DFT results

rhodium monosilicide (P2₁/c), (010) surface, RhSi-terminated, with RhSi beneath
functional: r2SCAN
specific surface energy: 1.88 J m⁻²

tetragonal β-bismuth trioxide, F on the O site (F_O), Wyckoff position 8e (0.18, 0.21, 0.55), at the chemical potential limit most favorable to the defect
functional: r2SCAN with HSE06 band edges
defect formation energy ΔH_D,q (q = +1, E_F = E_V): -2.21 eV
defect formation energy ΔH_D,q (q = 0, E_F = E_V): 0.46 eV